MACE-MPA-0 (machine-learned potential) gives ordered NiP0.5As0.5 (#38) (Amm2 order with 61% unlike pairs) an energy relative to the Amm2 order with 39% unlike pairs of 14.84 meV/atom.